DFT results

rev-vdW-DF2//r2SCAN+rVV10 predicts that the reaction O-H* + MoCl5 → O-MoCl4* + HCl on aminated monoclinic HfO2(001), with 3.8 bridging NH2 and 3.8 bridging OH per nm² (1.06 nm² cell) (remark: r2SCAN+rVV10 missed its lab check on barriers; the adsorbed molecule has a nearly broken bond; the slab has a lower form) has an activation energy from the adsorbed state of 0.56 eV.

r2SCAN+rVV10 gives the reaction HfCp(NMe2)3 → Hf(C5H5)(NMe2)2* + NMe2* (HfCp(NMe2)3 = (cyclopentadienyl)tris(dimethylamido)hafnium) on bare TiC(100) (1.21 nm² cell) (remark: this method missed its lab check on barriers; a higher saddle may lie on the way; crowded by its periodic images; the saddle covers only part of the step; the saddle may be that of another motion) an activation energy from the adsorbed state of 0.45 eV and an E_TS − E(separated reactants) of -1.20 eV.

r2SCAN+rVV10 predicts that the reaction Ru(EtCp)2 → C14H17Ru* + H* (by C-H scission; Ru(EtCp)2 = bis(ethylcyclopentadienyl)ruthenium) on clean Cu(110) surface (1.08 nm² supercell) (remark: this method missed its lab check on barriers; crowded by its periodic images) has an activation energy from the adsorbed state of 0.88 eV.

r2SCAN+rVV10 gives the reaction C4H9S* → C4H9* + S* at a full inhibitor layer of butanethiol (bound by BuSH → C4H9S* + H*; 4.4 per nm²) on clean NiSi(010) facet (space group No. 62 in the Pnma setting, shortest lattice vector b) (1.13 nm² supercell) (remark: this method missed its lab check on layers' densities and losses; a lower path may exist; the slab has a lower form) a kinetic barrier of 0.52 eV.

rev-vdW-DF2//r2SCAN+rVV10 predicts that the reaction C4H10O3P* + H2O → BuPO3H2 + OH* at a full inhibitor layer of butylphosphonic acid (bound by BuPO3H2 → PC4H10O3* + ½ H2; 4.8 per nm²) on clean Pt(111) surface (1.67 nm² supercell) (remark: r2SCAN+rVV10 missed its lab check on layers' densities and losses; a higher saddle may lie on the way) has an activation energy from the adsorbed state of 1.56 eV and an E_TS − E(separated reactants) of 1.25 eV.

HSE06-D3(BJ)//r2SCAN+rVV10 predicts that the reaction O-H* + MoF6 → O-MoF5* + HF (with that O pulled off the surface in the product's settled form) on amorphous InGaZnO4 surface bearing 6.9 OH groups per nm² (1.16 nm² supercell) (remark: r2SCAN+rVV10 missed its lab check on barriers; a lower, reacted state exists; includes a rearrangement of the surface; one patch of a glass that a learned potential made; other bonds change too; the slab has a lower form) has an activation energy from the adsorbed state of 0.94 eV.

ωB97M-V//r2SCAN+rVV10 gives the reaction C4H10O3P* + H2O → BuPO3H2 + OH* at a full inhibitor layer of butylphosphonic acid (bound by BuPO3H2 + H* → PC4H10O3* + H2; 5.1 per nm²) on Si(100)-(2×1):H with one H per dimer atom (1.18 nm² supercell) (remark: r2SCAN+rVV10 missed its lab check on layers' densities and losses) an activation energy from the adsorbed state of 1.19 eV, an E_TS − E(separated reactants) of 0.74 eV, a reaction energy from the separated reactants to the adsorbed products of -0.49 eV, a reaction energy to the fully separated products, referenced to the separated reactants of 0.83 eV and an energy cost of desorbing the volatile by-product of 1.32 eV.

rev-vdW-DF2//r2SCAN+rVV10 gives the reaction C6H5* + H2O → C6H6 + OH* at a full inhibitor layer of C6H6 (bound by C6H6 → C6H5* + ½ H2; 2.7 per nm²) on bare W(110) (1.48 nm² cell) (remark: r2SCAN+rVV10 missed its lab check on layers' densities and losses; includes a rearrangement of the surface) an activation energy from the adsorbed state of 0.10 eV.

optB88-vdW//r2SCAN+rVV10 gives the reaction Ru(acac)2* + H2 → RuH(acac)* + Hacac on AlN(0001), with NH2 on three in four of the top Al atoms and NH3 on the rest, carrying the product of N-H* + Ru(acac)3 → N-Ru(acac)2* + Hacac (1.00 nm² supercell) (remark: not checked against measurements; a lower path may exist; the polar slab has an unscreened field; the precursor's own reaction is doubtful) an activation energy from the adsorbed state of 1.05 eV and an E_TS − E(separated reactants) of 0.92 eV.

r2SCAN+rVV10 gives the reaction Mo(CO)3(cht·H)* + H2 → MoH(CO)3* + cht·H2 on a-TiO2 (4.1 OH nm⁻²) bearing O-Mo(CO)3(cht·H)* from O-H* + Mo(cht)(CO)3 → O-Mo(CO)3(cht·H)* (1.46 nm² supercell) (remark: not checked against measurements; one patch of a glass that a learned potential made) an activation energy from the adsorbed state of 1.16 eV, an E_TS − E(separated reactants) of 1.03 eV, a reaction energy from the separated reactants to the adsorbed products of 0.04 eV, a reaction energy to the fully separated products, referenced to the separated reactants of 0.91 eV, an overall energy change from isolated reactants to isolated products (with annealing of the surface) of 0.25 eV and an energy cost of desorbing the volatile by-product of 0.87 eV.

r2SCAN+rVV10 predicts that the reaction MoF6 → MoF5* + F* on Ru(0001) with 1 ML of H in fcc hollow sites (1.01 nm² supercell) (remark: this method missed its lab check on barriers; a structure isn't fully relaxed; the saddle may be that of another motion) has an activation energy from the adsorbed state of 1.41 eV.

optB88-vdW//r2SCAN+rVV10 predicts that the reaction MoCl5 → MoCl4* + Cl* at a full inhibitor layer of methanesulfonic acid (bound by MeSO3H → CH3SO3* + ½ H2; 5.6 per nm²) on bare TiN(100) surface (1.78 nm² supercell) (remark: not checked against measurements; from a constrained structure, not a true saddle; the adsorbed precursor is ionized, so this holds only at about one per cell) has an activation energy from the adsorbed state of 4.44 eV.

r2SCAN+rVV10 predicts that the reaction N-H* + Ir(acac)3 → N-Ir(acac)2* + Hacac (Ir(acac)3 = tris(acetylacetonato)iridium) on amorphous Si3N4 with surface densities of 4.3 NH2 and 4.3 NH per nm² (2.33 nm² supercell) (remark: this method missed its lab check on barriers; its edge-sharing tetrahedra may be unusually reactive; one patch of a glass that a learned potential made; the slab has a lower form) has an activation energy from the adsorbed state of 1.77 eV and an E_TS − E(separated reactants) of 0.69 eV.

optB88-vdW//r2SCAN+rVV10 predicts that the reaction Mo(cht)(CO)3 → Mo(cht)(CO)2* + CO* (Mo(cht)(CO)3 = tricarbonyl(cycloheptatriene)molybdenum) on bare Co(0001) (0.84 nm² cell) (remark: r2SCAN+rVV10 missed its lab check on barriers) has an activation energy from the adsorbed state of 0.19 eV and an E_TS − E(separated reactants) of -2.26 eV.

HSE06-D3(BJ)//r2SCAN+rVV10 predicts that the reaction RuO4 → RuO4* (with its Ru=O added across a bond of the surface's Si, which opens) on (101)-oriented α-cristobalite SiO2 capped with 4.9 OCH3 per nm² of surface (1.63 nm² supercell) (remark: r2SCAN+rVV10 missed its lab check on barriers) has an activation energy from the adsorbed state of 2.18 eV and an E_TS − E(separated reactants) of 1.68 eV.

optB88-vdW//r2SCAN+rVV10 gives the reaction O-[C4H12NSi]* + MoCl5 → O-MoCl4* + [C4H12NSi]Cl at a full inhibitor layer of bis(dimethylamino)dimethylsilane (bound by SiMe2(NMe2)2 + H* → SiC4H12N* + C2H7N; 2.0 per nm²) on amorphous MoO3, OH coverage 4.1 nm⁻² (native MoOx model) (1.46 nm² supercell) (remark: not checked against measurements; a structure isn't fully relaxed; one patch of a glass that a learned potential made) an activation energy from the adsorbed state of 0.79 eV.

optB88-vdW//r2SCAN+rVV10 gives the reaction Ru(chd)(C6H5)* + H2 → Ru(C6H5)(H2)* + chd (with the co-reactant's H-H bond parted) on Cu2O(100) with 5.6 bridging OH per nm² (a model of copper's native oxide), carrying the product of Ru(C6H6)(chd) → C12H13Ru* + H* (by C-H scission, and then H2O leaves to the gas, taking the surface's OH with it) (1.43 nm² supercell) (remark: not checked against measurements; a higher saddle may lie on the way; a lower path may exist; an unconfirmed saddle; the precursor's own reaction is doubtful; the saddle may be that of another motion) an activation energy from the adsorbed state of 1.18 eV and an E_TS − E(separated reactants) of 1.06 eV.

r2SCAN+rVV10 gives the reaction C6H13S* → C6H13* + S* at a full inhibitor layer of hexanethiol (bound by HexSH → C6H13S* + ½ H2; 5.9 per nm²) on bare Mo(110) (1.54 nm² cell) (remark: this method missed its lab check on layers' densities and losses) a kinetic barrier of 0.72 eV.

rev-vdW-DF2//r2SCAN+rVV10 gives the reaction C4H9S* → C4H9* + S* at a full inhibitor layer of butanethiol (bound by BuSH → C4H9S* + ½ H2; 5.7 per nm²) on clean Ir(111) surface (1.59 nm² supercell) (remark: r2SCAN+rVV10 missed its lab check on layers' densities and losses) a kinetic barrier of 0.66 eV.

rev-vdW-DF2//r2SCAN+rVV10 predicts that the reaction [C4H9S]* + MoCl5 → Cl* + [C4H9S]MoCl4 at a full inhibitor layer of butanethiol (bound by BuSH → C4H9S* + H*; 3.6 per nm²) on clean (111) face of CoSi2 exposing a Si-Co-Si triple layer (1.10 nm² supercell) (remark: not checked against measurements; the adsorbed precursor is ionized, so this holds only at about one per cell) has an activation energy from the adsorbed state of 1.89 eV.

r2SCAN+rVV10 predicts that the reaction O-H* + Hf(NMe2)4 → O-Hf(NMe2)3* + HNMe2 (Hf(NMe2)4 = tetrakis(dimethylamido)hafnium) on OH-terminated hexagonal La2O3(0001) at a coverage of 10.0 OH nm⁻² (1.20 nm² supercell) (remark: this method missed its lab check on barriers; a lower path may exist; includes a rearrangement of the surface; other bonds change too; the slab has a lower form; the surface has many forms, and lower ones may exist) has an activation energy from the adsorbed state of 0.30 eV.

rev-vdW-DF2//r2SCAN+rVV10 predicts that the reaction C2H3O2* + H2 → AcOH + H* at a full inhibitor layer of acetic acid (bound by AcOH → C2H3O2* + ½ H2; 5.2 per nm²) on bare TaN(100) (cubic, distorted) (1.54 nm² supercell) (remark: r2SCAN+rVV10 missed its lab check on layers' densities and losses; a structure isn't fully relaxed; the ideal slab's distortion is peculiar to this cell; the top comes before the co-reactant splits) has an activation energy from the adsorbed state of 1.20 eV and an E_TS − E(separated reactants) of 1.15 eV.

optB88-vdW//r2SCAN+rVV10 predicts that the reaction Mo(NtBu)2(NMe2)2 → Mo(NtBu)2(NMe2)* + NMe2* (Mo(NtBu)2(NMe2)2 = bis(tert-butylimido)bis(dimethylamido)molybdenum) on Co native oxide surface model: wurtzite CoO(0001), 5.7 OH/nm², all bridging (1.40 nm² supercell) (remark: r2SCAN+rVV10 missed its lab check on barriers; a lower path may exist; this method nearly closes the oxide's gap) has an activation energy from the adsorbed state of 0.83 eV and an E_TS − E(separated reactants) of -0.99 eV.

r2SCAN+rVV10 gives the reaction Si-H* + Mo(PhEt)2 → Si-Mo(PhEt)(PhEt·H)* (Mo(PhEt)2 = bis(ethylbenzene)molybdenum) on 4H-SiC(0001) surface with each outermost Si atom capped by a single H (0.98 nm² supercell) (remark: this method missed its lab check on barriers; a higher saddle may lie on the way; a lower path may exist; crowded by its periodic images; on the hexagonally stacked one of this polytype's two terraces; other bonds change too) an activation energy from the adsorbed state of 3.19 eV.